Q: What does SevenNet-l3i5 (machine-learned potential) give for LaScTa2O8 (space group P2)?
A: The lowest optical phonon at the zone centre (negative if imaginary) is 71.35 cm⁻¹.

Task: estimate the DFT-PBEsol result for IO2SbTh2 (space group P4mm, no. 99).
Answer: lowest optical phonon at the zone centre (negative if imaginary) 78.69 cm⁻¹

Task: estimate the DFT (LDA) result for O2Sn (space group P42/nmc, no. 137).
Answer: lowest optical phonon at the zone centre (negative if imaginary) -54.61 cm⁻¹

Task: estimate the MACE-MPA-0 (machine-learned potential) result for ordered Ge0.75Si0.25 (space group P3m1, no. 156) (+2.4% biaxial strain in the (0001) plane, other dimensions held).
Answer: lowest optical phonon at the zone centre (negative if imaginary) 61.96 cm⁻¹